Ta2CoMg2O8 (space group No. 15) by r²SCAN+U → average on-site force constant of Mg 183 N/m, average on-site force constant of Co 155 N/m, average on-site force constant of Ta 588 N/m, average on-site force constant of O 237 N/m
orthorhombic Ta2CuO6 by r2SCAN meta-GGA → average on-site force constant of Cu 200 N/m, average on-site force constant of Ta 441 N/m, average on-site force constant of O 227 N/m
Ca4LiB3N6 (space group No. 229) by r2SCAN meta-GGA → average on-site force constant of Li 52 N/m, average on-site force constant of Ca 106 N/m, average on-site force constant of B 599 N/m, average on-site force constant of N 360 N/m
In3AsSe3 (space group Pmn21) by r²SCAN+rVV10 → average on-site force constant of In 138 N/m, average on-site force constant of As 164 N/m, average on-site force constant of Se 109 N/m